{"formula": "AlAs (F-43m) at a substitutional Be doping level of 3.4×10²⁰ cm⁻³ (Al-site dopant fraction x = 1.56%)", "case": "periodic array of neutral dopants, at the undoped r2SCAN lattice, no spin-orbit coupling", "xc": "TASK on r2SCAN geometries", "remark": "not checked against measurements", "valence-band shift ΔEv relative to the undoped crystal, aligned at the host cores [eV]": 0.061, "remaining spectral weight at the top of the valence band [%]": 96, "beryllium character of the valence band edge [%]": 0.7, "ΔEC on doping (host-core aligned) [eV]": 0.037, "spectral weight PKm(k) of the conduction band edge state [%]": 100, "beryllium character of the conduction band edge [%]": 0.4}
{"formula": "β-Ga2O3 (C2/m) with V on 4.17% of the Ga sites (1.6×10²¹ cm⁻³)", "case": "periodic array of neutral dopants, site beside 6 O, at the undoped r2SCAN lattice, site symmetry m, no spin-orbit coupling", "xc": "HSE06 on r2SCAN geometries", "remark": "not checked against measurements", "valence-band shift ΔEv relative to the undoped crystal, aligned at the host cores [eV]": -0.008, "remaining spectral weight at the top of the valence band [%]": 99, "vanadium character of the valence band edge [%]": 0.1, "difference in valence band edge energy between spin channels (minority minus majority) [eV]": 0.004, "ΔEC on doping (host-core aligned) [eV]": 0.117, "spectral weight PKm(k) of the conduction band edge state [%]": 98}
{"formula": "β-Ga2O3 (C2/m) with substitutional Se_Ga at a concentration of 1.6×10²¹ cm⁻³ (4.17% of Ga sites)", "case": "periodic array of neutral dopants, site beside 4 O, at the undoped r2SCAN lattice, site symmetry m, no spin-orbit coupling", "xc": "DFT-r2SCAN", "remark": "not checked against measurements; another form is close in energy, and other methods may prefer it", "valence-band shift ΔEv relative to the undoped crystal, aligned at the host cores [eV]": 0.005, "remaining spectral weight at the top of the valence band [%]": 90, "selenium character of the valence band edge [%]": 0.2, "difference in valence band edge energy between spin channels (minority minus majority) [eV]": 0.017, "ΔEC on doping (host-core aligned) [eV]": 0.283, "spectral weight PKm(k) of the conduction band edge state [%]": 79}
{"formula": "F-43m AlAs with [Te_As] = 1.4×10²¹ cm⁻³ (6.25% of As sites)", "case": "periodic array of neutral dopants, at the undoped r2SCAN lattice, no spin-orbit coupling", "xc": "DFT-r2SCAN", "remark": "not checked against measurements", "valence-band shift ΔEv relative to the undoped crystal, aligned at the host cores [eV]": -0.093, "remaining spectral weight at the top of the valence band [%]": 100, "tellurium character of the valence band edge [%]": 5.9, "ΔEC on doping (host-core aligned) [eV]": -0.086, "spectral weight PKm(k) of the conduction band edge state [%]": 99, "tellurium character of the conduction band edge [%]": 4.3}